compound  symmetry  system  method  remark  result
GeSiC  P$\bar{3}$m1  -  HSE12s  -  atomic volume 14.6 Å³ per atom
Cu$_{3}$Ge  P4/mmm  on the lattice of Pd3Ge  r2SCAN meta-GGA  -  resistivity ρ at 300 K 19.1 μΩ cm
Au$_{2}$MgBaSi$_{2}$  P$\bar{3}$m1  -  MACE-MPA-0 (machine-learned potential)  -  bulk elastic modulus 67 GPa
ordered Ba$_{1.5}$Sr$_{0.5}$PbS$_{4}$  C2  on the lattice of Ba3SrSn2S8  r2SCAN meta-GGA  -  minimum optical phonon frequency ω$_{min}$ at the Γ point (imaginary modes negative) 49.71 cm-1; mean electronic dielectric constant ε$_{∞}$ 5.543; directionally averaged long-wavelength refractive index 2.354
InAuZr  Cmcm  -  PET-OMAD-S (machine-learned potential)  without LO-TO splitting  ω$_{max}$(Γ) 191 cm-1
BiBa$_{2}$SbO$_{6}$  C2/m  +3% uniaxial strain along [100]  r2SCAN meta-GGA  -  first-shell O bond distance (max.) 2.015 Å; average transverse strain -0.826 %
NbGeSe  P4/nmm  -  optPBE-vdW  doubtful: the cells may differ in a second way, such as a distortion that only some of them made, so their differences needn't come from the stated change  electronic density of states near the Fermi level (within about 0.4 eV) 0.536 states/eV per atom
Cu$_{3}$Sc$_{2}$Ca  P4/mmm  -  DFT (PBEsol)  -  minimum optical phonon frequency ω$_{min}$ at the Γ point (imaginary modes negative) 79.83 cm-1
SnAuMn$_{3}$Mg  R3m  -  SevenNet-0 (machine-learned potential)  not the ground state; doubtful: it relaxed to a cell whose proportions differ from the given one's by over 8%  ΔH$_{f}$ 0.14 eV atom⁻¹
NbBiO$_{4}$  C2  -  HSE06 hybrid DFT  -  photon energy at which the absorption coefficient reaches 10 μm⁻¹ 4.795 eV; reflectivity at 589 nm 13.72 %; refractive index n (λ = 589 nm) 2.176; k at 589 nm 0.000; refractive index n (λ = 193 nm) 2.537; k at 193 nm 1.503
Al$_{2}$Ga$_{2}$In$_{3}$P$_{7}$  R3m  -  PET-OMat-S+D3(BJ) (machine-learned potential)  -  elastic modulus C$_{44}$ 33.18 GPa; Poisson's ratio (Voigt–Reuss–Hill average) 0.283; empirically estimated Vickers hardness 5.705 GPa; polycrystalline longitudinal sound velocity 5.594 km/s; polycrystalline transverse sound velocity 3.076 km/s; Debye temperature from elastic constants 362.0 K
RuNiSrGe$_{2}$  I$\bar{4}$m2  +3% biaxial strain in the (001) plane  MACE-MPA-0 (machine-learned potential)  -  minimum optical phonon frequency ω$_{min}$ at the Γ point (imaginary modes negative) 101.7 cm-1
Al$_{2}$Mg$_{2}$S$_{2}$Se$_{3}$  P$\bar{3}$m1  -  HSE06+D3  -  minimum optical phonon frequency ω$_{min}$ at the Γ point (imaginary modes negative) 37.46 cm-1
NiPtRu$_{4}$  Cmmm  -  r2SCAN meta-GGA  -  minimum optical phonon frequency ω$_{min}$ at the Γ point (imaginary modes negative) 123.0 cm-1
Cs2K2ZnAs2  R-3m  -  SOGGA  -  minimum optical phonon frequency ω$_{min}$ at the Γ point (imaginary modes negative) 34.62 cm-1
CdPb$_{6}$Se$_{7}$  I4/mmm  -1% biaxial strain in the (110) plane  GFN1-xTB (tight binding)  -  strain energy E$_{s}$ 3.692 meV per atom; average in-plane stress (σ$_{xx}$ + σ$_{yy}$)/2 (tensile > 0) -2.373 GPa
LiBa4AgC2O10  I-42m  -  r2SCAN+D3(BJ)  -  electron band mass 1.72 mₑ
SnV  I4/mmm  -  PET-OMAD-S (machine-learned potential)  -  ΔH$_{f}$ -0.07 eV atom⁻¹
In2Al2As3Sb  Pmm2  -  r2SCAN meta-GGA  -  atomic volume 27.1 Å³ per atom
SrPdO3  C2/m  +1% biaxial strain in the (010) plane  DFT (PBEsol)  -  low-frequency dielectric constant 18.2
Mo$_{4}$Ta  I4/mmm  -  DFT (PBEsol)  -  (ρλ)_c 9.388 10⁻¹⁶ Ω m²
ZnCa$_{2}$O$_{2}$ClBr  I4mm  on the lattice of Sr2ZnO2ClBr  r2SCAN meta-GGA  -  minimum optical phonon frequency ω$_{min}$ at the Γ point (imaginary modes negative) 67.55 cm-1; mean electronic dielectric constant ε$_{∞}$ 3.515; directionally averaged long-wavelength refractive index 1.875; extraordinary minus ordinary refractive index -0.029
Al$_{5}$InAsSb$_{5}$  P3m1  +3% biaxial strain in the (11-20) plane  HSE06 hybrid DFT  -  minimum optical phonon frequency ω$_{min}$ at the Γ point (imaginary modes negative) 33.12 cm-1
ZnCdBeTe$_{2}$Se  C2  -  r2SCAN meta-GGA  -  low-frequency dielectric constant 10.1
PbZnSr2Te4  No. 10  -  PET-OMAD-S (machine-learned potential)  without LO-TO splitting  ω$_{max}$(Γ) 146 cm-1
Al$_{2}$V$_{3}$Nb$_{3}$  I4mm  -  DFT (PBEsol)  -  electronic density of states near the Fermi level (within about 0.4 eV) 0.805 states/eV per atom; modulus of rigidity (Hill average) 50.31 GPa; E$_{Hill}$ 136.8 GPa; maximum zone-centre phonon frequency ω$_{max}$ of the modelled cell 343.0 cm-1; enthalpy of mixing ΔH$_{mix}$ from the P4/mmm end members V$_{3}$Al and Nb$_{3}$Al 54.82 meV per atom; Poisson's ratio (Voigt–Reuss–Hill average) 0.360
ZnSiN$_{2}$  R$\bar{3}$m  at 4 GPa  DFT (PBEsol)  -  a 2.807 Å; lattice parameter c 14.81 Å; ρ 5.985 g/cm³; avg. NN distance r$_{NN}$ 1.977 Å; minimum distance from N to its nearest neighbors 1.908 Å; first-shell N bond distance (max.) 1.908 Å
Al$_{5}$P$_{2}$AsBi$_{2}$  I$\bar{4}$m2  -  revTPSS  -  electron band mass 0.21 mₑ
Cd$_{3}$As$_{2}$O$_{8}$  P$\bar{1}$  -  DFT (PBEsol)  -  harmonic average of the effective mass of holes over crystal directions 1.561 mₑ; modulus of rigidity (Hill average) 18.22 GPa; E$_{Hill}$ 49.48 GPa; Poisson's ratio (Voigt–Reuss–Hill average) 0.358; polycrystalline longitudinal sound velocity 3.876 km/s
ordered Ti$_{0.2}$Hf$_{0.8}$  R$\bar{3}$m  -  DFT (PBEsol)  -  ρ 12.37 g/cm³; avg. NN distance r$_{NN}$ 2.908 Å; a 4.869 Å; avg. NN distance at the Hf site (8 neighbors) 2.996 Å
Si2SnGe  Cc  -  HSE06 hybrid DFT  -  atomic volume 23.9 Å³ per atom
half-Heusler SnPdTi  -  -  DFT (PBEsol)  -  minimum optical phonon frequency ω$_{min}$ at the Γ point (imaginary modes negative) 194.6 cm-1